DFT results

compound; space group; case; functional; enthalpy of solution of Ru substituting for Nb [eV]; solution energy of Ru on the Nb site at saturation [eV]; misfit volume of substitutional ruthenium on the niobium sublattice [Å^3]; Ru_Nb–vacancy binding energy [eV]
Nb2C (niobium subcarbide); P-3m1; dilute Ru solute; r²SCAN; 1.00; 1.37; -4.3; 0.71